Simulation summary

## cleavage of the Si–Cl bond in SiH(SiH$_{3}$)$_{2}$–Cl (a cluster model of halogen-etched silicon) by HF in aqueous solution, 3 further explicit waters, etchant at 1 mol/L, associative path
ωB97M-V/SMD//B3LYP-D4 results
remark: this method missed its lab check
E$_{elec}$(RC) rel. to isolated reactants: -22.7 kJ/mol
electronic energy of TS1 (Si–F bond formation and 2 H transfers) relative to the separated reactants: -15.6 kJ/mol
electronic energy of the intermediate (IM, adduct) relative to the separated-reactant asymptote: -56.2 kJ/mol
electronic energy ΔE$_{el}$ of the second TS (H transfer with rupture of the Si–Cl bond) referenced to the infinitely separated reactants: -52.7 kJ/mol
electronic energy of the exit-channel complex relative to the separated-reactant asymptote: -64.7 kJ/mol

## the aqueous cleavage of the Al-O bond of Al(OH)2(H2O)-OSi(OH)3 (a cluster model of a silicate of Al) by HF, 3 further explicit waters, etchant at 1 mol/L, a path on which the metal first binds the new group
ωB97M-V/SMD//B3LYP-D4 results
remark: this method missed its lab check; includes the metal's uptake of water; the metal may hold too few waters; forms with a further bridge, which can be much lower, were left out
E$_{elec}$(RC) rel. to isolated reactants: -79.5 kJ/mol
E$_{el}$(TS1) − E$_{el}$(separated reactants) for Al–F bond formation with H transfer: -59.3 kJ/mol
ΔE$_{elec}$ of Int1 (incoming non-aqua ligand coordinated to the metal, bond not yet cleaved) relative to infinitely separated reactants: -120.0 kJ/mol
E$_{el}$(TS2, H transfer) − E$_{el}$(separated reactants): -82.2 kJ/mol
E$_{el}$(INT2) − E$_{el}$(separated reactants) with the bond intact and a new non-H2O ligand on the metal: -94.4 kJ/mol
E$_{elec}$(TS3, Al–O cleavage) − ΣE_elec(isolated reactants): -79.3 kJ/mol

## cleavage of the In–O bond by HCl in water for the In(OH)$_{2}$(H$_{2}$O)-OIn(OH)$_{2}$(H$_{2}$O) cluster model of In$_{2}$O$_{3}$, 3 further explicit waters, etchant at 1 mol/L, its parts already together, a path on which the metal first binds the new group
ωB97M-V/SMD//B3LYP-D4 results
remark: this method missed its lab check; includes the metal's uptake of water; the metal may hold too few waters; forms with a further bridge, which can be much lower, were left out
E$_{elec}$(RC) rel. to isolated reactants: -160.7 kJ/mol
E$_{el}$(TS1, In-Cl formation) − E$_{el}$(separated reactants): -147.9 kJ/mol
electronic energy of the intermediate (bond intact, new non-water ligand on the metal) relative to separated reactants: -184.2 kJ/mol
electronic energy ΔE$_{el}$ of the second TS (H transfer with rupture of the In–O bond) referenced to the infinitely separated reactants: -138.9 kJ/mol
electronic energy of the exit-channel complex relative to the separated-reactant asymptote: -145.2 kJ/mol

## the aqueous cleavage of the In-O bond of In(OH)2(H2O)-OZn(OH)(H2O)2 (a cluster model of an oxide of In, Ga, Zn or Sn, such as IGZO or ITO) by H3PO4, 3 further explicit waters, etchant at 1 mol/L, a path on which the metal first binds the new group
ωB97M-V/SMD//B3LYP-D4 results
remark: this method missed its lab check; includes the metal's uptake of water; the metal may hold too few waters; forms with a further bridge, which can be much lower, were left out
E$_{elec}$(RC) rel. to isolated reactants: -135.1 kJ/mol
E$_{el}$(TS1, In-O formation) − E$_{el}$(separated reactants): -113.1 kJ/mol
ΔE$_{elec}$ of Int1 (incoming non-aqua ligand coordinated to the metal, bond not yet cleaved) relative to infinitely separated reactants: -161.1 kJ/mol
E$_{el}$(TS2, H transfer) − E$_{el}$(separated reactants): -136.4 kJ/mol
E$_{el}$(INT2) − E$_{el}$(separated reactants) with the bond intact and a new non-H2O ligand on the metal: -137.8 kJ/mol
E$_{elec}$(TS3, In–O cleavage) − ΣE_elec(isolated reactants): -126.7 kJ/mol

## the aqueous cleavage of the Si-Si bond of Si(SiH3)(OH)2-SiH3 (a cluster model of silicon) by HF, 3 further explicit waters, etchant at 1 mol/L, associative path
ωB97M-V/SMD//B3LYP-D4 results
remark: this method missed its lab check
E$_{elec}$(RC) rel. to isolated reactants: -34.8 kJ/mol
electronic energy of TS1 (Si–F bond formation and 2 H transfers) relative to the separated reactants: -1.1 kJ/mol
electronic energy of the intermediate (IM, adduct) relative to the separated-reactant asymptote: -21.1 kJ/mol
electronic energy of the second transition state relative to the separated reactants (Si-Si breaks and 2 H transfers): 9.1 kJ/mol
electronic energy of the exit-channel complex relative to the separated-reactant asymptote: -163.8 kJ/mol

## bond-cleaving attack of F⁻ in water on the Hf–N bond of Hf(OH)$_{3}$-NH$_{2}$ (a model cluster for an oxidized Hf nitride surface), 3 further explicit waters, etchant at 1 mol/L, a path on which the metal first binds the new group
ωB97M-V/SMD//B3LYP-D4 results
remark: this method missed its lab check; includes the metal's uptake of water; the metal may hold too few waters
E$_{elec}$(RC) rel. to isolated reactants: -178.8 kJ/mol
E$_{el}$(TS1, Hf-F formation) − E$_{el}$(separated reactants): -157.1 kJ/mol
electronic energy of the intermediate (bond intact, new non-water ligand on the metal) relative to separated reactants: -208.7 kJ/mol
relative electronic energy of TS2 (Hf-N scission, separated reactants as zero): -168.0 kJ/mol
electronic energy of the exit-channel complex relative to the separated-reactant asymptote: -196.2 kJ/mol

## aqueous cleavage of the Si-Si bond of SiH2-SiH2 in the ring SiH2(SiH2)3 (a cluster model of amorphous silicon) by water, 3 further explicit waters, in pure water, direct path with no adduct
ωB97M-V/SMD//B3LYP-D4 results
remark: this method missed its lab check
E$_{elec}$(RC) rel. to isolated reactants: -22.8 kJ/mol
electronic energy of the first transition state relative to the separated reactants (Si-O forms, Si-Si breaks and H transfer): 52.5 kJ/mol
electronic energy of the intermediate (bond cleaved, new group on the center) relative to the separated reactants: 22.7 kJ/mol
relative electronic energy of TS2 (2 H transfers, separated reactants as zero): 25.3 kJ/mol
electronic energy of the exit-channel complex relative to the separated-reactant asymptote: -132.5 kJ/mol

## aqueous cleavage of the Al-O bond of [Al(OH)3-OSi(OH)3]⁻ (a cluster model of a silicate of Al) by HF with H3O⁺, 3 further explicit waters, etchant at 1 mol/L, its parts already together, a path on which the metal first binds the new group
ωB97M-V/SMD//B3LYP-D4 results
remark: this method missed its lab check; includes the metal's uptake of water; the metal may hold too few waters; forms with a further bridge, which can be much lower, were left out
E$_{elec}$(RC) rel. to isolated reactants: -122.6 kJ/mol
E$_{el}$(TS1, Al-F formation) − E$_{el}$(separated reactants): -92.2 kJ/mol
ΔE$_{elec}$ of Int1 (incoming non-aqua ligand coordinated to the metal, bond not yet cleaved) relative to infinitely separated reactants: -157.0 kJ/mol
E$_{el}$(TS2, H transfer) − E$_{el}$(separated reactants): -126.0 kJ/mol
E$_{el}$(INT2) − E$_{el}$(separated reactants) with the bond intact and a new non-H2O ligand on the metal: -132.8 kJ/mol
E$_{elec}$(TS3, Al–O cleavage) − ΣE_elec(isolated reactants): -127.6 kJ/mol

## the aqueous cleavage of the Si-N bond of Si(NHSiH3)(OH)2-NHSiH3 (a cluster model of silicon nitride) by acid hydrolysis with H3O⁺, 3 further explicit waters, etchant at 1 mol/L, associative path
ωB97M-V/SMD//B3LYP-D4 results
remark: this method missed its lab check
E$_{elec}$(RC) rel. to isolated reactants: -53.9 kJ/mol
E$_{el}$(TS1, Si-O formation) − E$_{el}$(separated reactants): -32.4 kJ/mol
electronic energy of the first intermediate (adduct) relative to the separated reactants: -56.4 kJ/mol
E$_{el}$(TS2, H transfer) − E$_{el}$(separated reactants): -42.8 kJ/mol
electronic energy change on forming the second intermediate (an adduct) from the isolated reactants: -48.2 kJ/mol
electronic energy of the third transition state (hydrogen transfer) with respect to the separated reactants: -42.0 kJ/mol

## hydrolytic cleavage of the silicon–carbon bond in Si(OH)$_{3}$-C(SiH$_{3}$)$_{3}$ (a molecular model for SiC or SiCO) by H$_{3}$O⁺ in aqueous acid, 3 further explicit waters, etchant at 1 mol/L, associative path
ωB97M-V/SMD//B3LYP-D4 results
remark: this method missed its lab check; probably too high, as the hydronium must stay beside the bond
E$_{elec}$(RC) rel. to isolated reactants: -41.1 kJ/mol
E$_{el}$(TS1, Si-O formation) − E$_{el}$(separated reactants): 21.0 kJ/mol
electronic energy of the second transition state (Si–C bond breaking with 3 hydrogen transfers) with respect to the isolated reactants: 108.8 kJ/mol
electronic energy of the exit-channel complex relative to the separated-reactant asymptote: -97.6 kJ/mol

## oxidation of the Si-Si linkage in Si(OH)$_{2}$F-SiH$_{3}$ (a molecular model of silicon) in aqueous media with H$_{2}$O$_{2}$ as the oxidant, 3 further explicit waters, etchant at 1 mol/L, multistep oxidation
ωB97M-V/SMD//B3LYP-D4 results
remark: this method missed its lab check
E$_{elec}$(RC) rel. to isolated reactants: -42.8 kJ/mol
E$_{el}$(TS1) − E$_{el}$(separated reactants) for Si–O bond formation with H transfer: -14.0 kJ/mol
electronic energy of the intermediate (IM, adduct) relative to the separated-reactant asymptote: -16.1 kJ/mol
electronic energy of the second transition state relative to the separated reactants (Si-O forms, Si-Si breaks, O-O breaks and H transfer): 23.5 kJ/mol
electronic energy of the exit-channel complex relative to the separated-reactant asymptote: -598.4 kJ/mol

## the aqueous cleavage of the Si-O bond of Si(OH)3-OB(OH)2 (a cluster model of borosilicate glass) by acid hydrolysis with H3O⁺, 3 further explicit waters, etchant at 1 mol/L, associative path
ωB97M-V/SMD//B3LYP-D4 results
remark: this method missed its lab check; probably too high, as the hydronium must stay beside the bond
E$_{elec}$(RC) rel. to isolated reactants: -40.6 kJ/mol
E$_{el}$(TS1) − E$_{el}$(separated reactants) for Si–O bond formation with H transfer: 15.2 kJ/mol
electronic energy of the intermediate (IM, adduct) relative to the separated-reactant asymptote: 6.5 kJ/mol
electronic energy ΔE$_{el}$ of the second TS (H transfer with rupture of the Si–O bond) referenced to the infinitely separated reactants: 9.9 kJ/mol
electronic energy of the exit-channel complex relative to the separated-reactant asymptote: -37.3 kJ/mol

## the aqueous cleavage of the Si-H bond of Si(SiH3)3-H (a cluster model of silicon) by two HF, 3 further explicit waters, etchant at 1 mol/L, its parts already together, direct path with no adduct
ωB97M-V/SMD//B3LYP-D4 results
remark: this method missed its lab check
E$_{elec}$(RC) rel. to isolated reactants: -21.8 kJ/mol
electronic energy of the transition state relative to the separated reactants (Si-F forms, Si-H breaks and 5 H transfers): 50.8 kJ/mol
electronic energy of the exit-channel complex relative to the separated-reactant asymptote: -52.0 kJ/mol

## reaction of the HfO$_{2}$ model cluster Hf(OH)$_{3}$-OHf(OH)$_{3}$ with HF$_{2}$⁻ and NH$_{4}$⁺ in water that breaks the Hf–O bond, 3 further explicit waters, etchant at 1 mol/L, its parts already together, a path on which the metal first binds the new group
ωB97M-V/SMD//B3LYP-D4 results
remark: this method missed its lab check; includes the metal's uptake of water; the metal may hold too few waters; forms with a further bridge, which can be much lower, were left out
E$_{elec}$(RC) rel. to isolated reactants: -170.9 kJ/mol
E$_{el}$(TS1, Hf-F formation) − E$_{el}$(separated reactants): -161.1 kJ/mol
electronic energy of the intermediate (bond intact, new non-water ligand on the metal) relative to separated reactants: -242.6 kJ/mol
relative electronic energy of TS2 (Hf-O scission, separated reactants as zero): -177.1 kJ/mol
electronic energy of the exit-channel complex relative to the separated-reactant asymptote: -208.2 kJ/mol

## cleavage of the Si-N bond in Si(NHSiH$_{3}$)$_{2}$F-NHSiH$_{3}$ (a Si3N4 model cluster) by aqueous F⁻, 3 further explicit waters, etchant at 1 mol/L, associative path
ωB97M-V/SMD//B3LYP-D4 results
remark: this method missed its lab check
E$_{elec}$(RC) rel. to isolated reactants: -38.9 kJ/mol
E$_{el}$(TS1) − E$_{el}$(separated reactants) for Si–O bond formation with H transfer: -8.3 kJ/mol
electronic energy of the first intermediate (adduct) relative to the separated reactants: -36.4 kJ/mol
relative electronic energy of TS2 (2 H transfers, separated reactants as zero): 6.5 kJ/mol
electronic energy change on forming the second intermediate (an adduct) from the isolated reactants: -57.5 kJ/mol
TS3 electronic energy referenced to the free reactants (Si-F bond-forming step): -4.4 kJ/mol

## F⁻-induced Si–H bond scission in the SiGe model cluster Si(GeH$_{3}$)(SiH$_{3}$)$_{2}$–H in water, 3 further explicit waters, etchant at 1 mol/L, associative path
ωB97M-V/SMD//B3LYP-D4 results
remark: this method missed its lab check
E$_{elec}$(RC) rel. to isolated reactants: -23.8 kJ/mol
E$_{el}$(TS1, Si-F formation) − E$_{el}$(separated reactants): -9.4 kJ/mol
electronic energy of the intermediate (IM, adduct) relative to the separated-reactant asymptote: -16.5 kJ/mol
electronic energy of TS2 (Si–H bond cleavage and H transfer) relative to separated reactants: 69.1 kJ/mol
electronic energy of the exit-channel complex relative to the separated-reactant asymptote: -49.5 kJ/mol

## aqueous-phase Si–C scission by HF$_{2}$⁻ in the Si(OH)$_{3}$-CH$_{2}$SiH$_{3}$ cluster model of SiC or SiCO, 3 further explicit waters, etchant at 1 mol/L, associative path
ωB97M-V/SMD//B3LYP-D4 results
remark: this method missed its lab check
E$_{elec}$(RC) rel. to isolated reactants: -48.4 kJ/mol
E$_{el}$(TS1, Si-F formation) − E$_{el}$(separated reactants): -11.8 kJ/mol
electronic energy of the intermediate (IM, adduct) relative to the separated-reactant asymptote: -33.2 kJ/mol
electronic energy of the second transition state (Si–C bond breaking with 3 hydrogen transfers) with respect to the isolated reactants: 80.4 kJ/mol
electronic energy of the exit-channel complex relative to the separated-reactant asymptote: -146.4 kJ/mol

## cleavage of the Si–O bond by HF in water for the Si(OH)$_{3}$-OSiH$_{3}$ cluster model of SiO$_{2}$, 1 further explicit water, etchant at 1 mol/L, associative path
ωB97M-V/SMD//B3LYP-D4 results
remark: this method missed its lab check
E$_{elec}$(RC) rel. to isolated reactants: -25.7 kJ/mol
electronic energy of TS1 (Si–F bond formation and 2 H transfers) relative to the separated reactants: 16.4 kJ/mol
electronic energy of the first intermediate (adduct) relative to the separated reactants: -36.2 kJ/mol
relative electronic energy of TS2 (2 H transfers, separated reactants as zero): 4.2 kJ/mol
electronic energy change on forming the second intermediate (an adduct) from the isolated reactants: -20.6 kJ/mol
E$_{elec}$(TS3, Si–O cleavage) − ΣE_elec(isolated reactants): -19.8 kJ/mol

## aqueous Si–N cleavage of the SiF$_{3}$-NHSiH$_{3}$ cluster model of SiN_x with water as the reactant and NH$_{3}$ as the promoter, 3 further explicit waters, etchant at 1 mol/L, associative path
ωB97M-V/SMD//B3LYP-D4 results
remark: this method missed its lab check
E$_{elec}$(RC) rel. to isolated reactants: -30.8 kJ/mol
electronic energy of the first intermediate (adduct) relative to the separated reactants: -61.6 kJ/mol
relative electronic energy of TS2 (2 H transfers, separated reactants as zero): -50.4 kJ/mol
electronic energy change on forming the second intermediate (an adduct) from the isolated reactants: -115.4 kJ/mol
electronic energy of the third transition state (hydrogen transfer) with respect to the separated reactants: -66.2 kJ/mol
ΔE(IM3, adduct) relative to separated reactants: -79.8 kJ/mol

## aqueous cleavage of the Si-C bond of Si(OH)3-C≡CH (a cluster model of a low-k film, as made or after a plasma) by water, 3 further explicit waters, in pure water, associative path
ωB97M-V/SMD//B3LYP-D4 results
remark: this method missed its lab check
E$_{elec}$(RC) rel. to isolated reactants: -39.4 kJ/mol
electronic energy of TS1 (Si–O bond formation and 2 H transfers) relative to the separated reactants: 28.9 kJ/mol
electronic energy of the intermediate (IM, adduct) relative to the separated-reactant asymptote: 10.5 kJ/mol
electronic energy of the second transition state (Si–C bond breaking with 2 hydrogen transfers) with respect to the isolated reactants: 45.0 kJ/mol
electronic energy of the exit-channel complex relative to the separated-reactant asymptote: -92.6 kJ/mol

## the aqueous cleavage of the Ge-O bond of Ge(OH)2F-OSiH3 (a cluster model of SiGe's oxide) by H3PO4, 3 further explicit waters, etchant at 1 mol/L, associative path
ωB97M-V/SMD//B3LYP-D4 results
remark: this method missed its lab check
E$_{elec}$(RC) rel. to isolated reactants: -55.8 kJ/mol
E$_{el}$(TS1, Ge-O formation) − E$_{el}$(separated reactants): -44.2 kJ/mol
electronic energy of the first intermediate (adduct) relative to the separated reactants: -75.2 kJ/mol
E$_{el}$(TS2, H transfer) − E$_{el}$(separated reactants): -52.9 kJ/mol
electronic energy change on forming the second intermediate (an adduct) from the isolated reactants: -56.8 kJ/mol
E$_{elec}$(TS3, Ge–O cleavage) − ΣE_elec(isolated reactants): -25.9 kJ/mol

## acid hydrolysis of the Si–N bond in the SiCN cluster model Si(CH$_{2}$SiH$_{3}$)(OH)$_{2}$-NHSiH$_{3}$ by aqueous H$_{3}$O⁺, 3 further explicit waters, etchant at 1 mol/L, associative path
ωB97M-V/SMD//B3LYP-D4 results
remark: this method missed its lab check
E$_{elec}$(RC) rel. to isolated reactants: -56.4 kJ/mol
E$_{el}$(TS1, Si-O formation) − E$_{el}$(separated reactants): -42.8 kJ/mol
electronic energy of the intermediate (IM, adduct) relative to the separated-reactant asymptote: -58.4 kJ/mol
electronic energy ΔE$_{el}$ of the second TS (H transfer with rupture of the Si–N bond) referenced to the infinitely separated reactants: -30.6 kJ/mol
electronic energy of the exit-channel complex relative to the separated-reactant asymptote: -104.9 kJ/mol

## reaction in water of the NH$_{2}$O⁻ anion with the silicon nitride model compound Si(NH$_{2}$)$_{2}$F-NHSiH$_{3}$ to break the Si–N bond, 3 further explicit waters, etchant at 1 mol/L, associative path
ωB97M-V/SMD//B3LYP-D4 results
remark: this method missed its lab check
E$_{elec}$(RC) rel. to isolated reactants: -36.1 kJ/mol
E$_{el}$(TS1, Si-O formation) − E$_{el}$(separated reactants): -17.8 kJ/mol
electronic energy of the first intermediate (adduct) relative to the separated reactants: -98.1 kJ/mol
E$_{el}$(TS2, H transfer) − E$_{el}$(separated reactants): -62.6 kJ/mol
electronic energy change on forming the second intermediate (an adduct) from the isolated reactants: -88.3 kJ/mol
TS3 electronic energy referenced to the free reactants (Si-O bond-forming step): -34.8 kJ/mol

## aqueous oxidation of the Si-H bond of Si(SiH3)3-H (a cluster model of silicon) by peracetic acid with HF, 3 further explicit waters, etchant at 1 mol/L, its parts already together, one-step oxidation
ωB97M-V/SMD//B3LYP-D4 results
remark: this method missed its lab check
E$_{elec}$(RC) rel. to isolated reactants: -28.8 kJ/mol
electronic energy of the exit-channel complex relative to the separated-reactant asymptote: -443.1 kJ/mol